First-principles data

ωB97M-V//r²SCAN+rVV10 gives GeH4 adsorbed on α-cristobalite SiO2(101) with 4.9 Si-CH3 per nm² (coverage 0.61 per nm², intact) (remark: not checked against measurements) an energy of adsorption, negative when adsorption is favorable of -0.21 eV.
RPBE-D3//r²SCAN+rVV10 gives SiH2 adsorbed on Si(100)-(2×1), with one OH and one H on each dimer, and every OH on the same side of the row (coverage 0.85 per nm², intact) (remark: not checked against measurements; at best metastable, as a reacted form is lower in r2SCAN+rVV10) an energy of adsorption, negative when adsorption is favorable of -1.29 eV.
RPBE-D3//r²SCAN+rVV10 predicts that BCl3 adsorbed on a free sheet of graphene (coverage 0.77 per nm², intact) (remark: not checked against measurements) has an energy of adsorption, negative when adsorption is favorable of -0.34 eV.
rev-vdW-DF2 predicts that SiCl$_{3}$OC(CH$_{3}$)(CHC(CH$_{3}$)(O)) adsorbed on Co/Si-terminated CoSi$_{2}$(110) (remark: this method missed its lab check; a lower, chelated state may have been missed) has an E$_{ad}$ (negative = bound) of -1.83 eV and an E$_{f}$ vs. CH$_{4}$(g), H$_{2}$O(g), SiH$_{4}$(g), HCl(g) and H$_{2}$(g) of 0.68 eV.
rev-vdW-DF2//r²SCAN+rVV10 predicts that adsorption system of MoO$_{2}$Cl$_{2}$ on hydroxylated HfO$_{2}$(001) (monoclinic phase), 7.6 bridging OH nm^-2 (non-dissociative adsorption, θ = 0.95 nm⁻²) (remark: not checked against measurements) has an energy of adsorption, negative when adsorption is favorable of -1.67 eV.
ωB97M-V//r²SCAN+rVV10 predicts that adsorption system of H$_{2}$O on hydroxylated ZrO$_{2}$($\bar{1}$11) (monoclinic phase), 4.5 bridging OH nm^-2 (non-dissociative adsorption, θ = 0.75 nm⁻²) (remark: not checked against measurements; a bond of the surface opens) has an energy of adsorption, negative when adsorption is favorable of -1.15 eV.
rev-vdW-DF2 predicts that Zr(NMe2)4 adsorbed on bare TiN(100) (non-dissociative adsorption, θ = 0.86 nm⁻²) (remark: the same calculation in r2SCAN+rVV10 missed its lab check) has an energy of adsorption, negative when adsorption is favorable of -2.68 eV.
RPBE//rev-vdW-DF2 predicts that SiH$_{4}$ on F-precovered Ir(111) (13.6 F/nm²) (supercell area of 1.03 nm²) (remark: the same calculation in rev-vdW-DF2 missed its lab check on clean surfaces; an adsorbed state may be short-lived; it may split as it lands) has an E$_{ad}$ (negative = bound) of -0.56 eV.
RPBE//rev-vdW-DF2 predicts that cyclo[CH2CH2CH2CH2CH2] adsorbed on W(110) (remark: the same calculation in rev-vdW-DF2 missed its lab check) has an E$_{ad}$ (negative = bound) of 0.31 eV and an E$_{form}$ using CH$_{4}$ gas and H$_{2}$ gas as references of 4.42 eV.
RPA+rSE@PBEsol//r²SCAN+rVV10 predicts that Hf(NMe2)4 adsorbed on bare β-Si3N4(0001) (non-dissociative adsorption, θ = 0.67 nm⁻²) (remark: not checked against measurements; partly dissociated, with a bond stretched by over 18%; the surface is metastable, as it has a lower form) has an energy of adsorption, negative when adsorption is favorable of -8.83 eV.
r²SCAN+rVV10 gives Si(nPr)Cl3 adsorbed on bare Cu(111) (non-dissociative adsorption, θ = 1.14 nm⁻²) (remark: this method missed its lab check; at best metastable, as a reacted form is lower in r2SCAN+rVV10) an energy of adsorption, negative when adsorption is favorable of -0.75 eV.
r²SCAN+rVV10//rev-vdW-DF2 gives CH3CCCCH adsorbed on Mo(110) (remark: the same calculation in rev-vdW-DF2 missed its lab check) an E$_{ad}$ (negative = bound) of -6.14 eV and an E$_{form}$ using CH$_{4}$ gas and H$_{2}$ gas as references of 3.94 eV.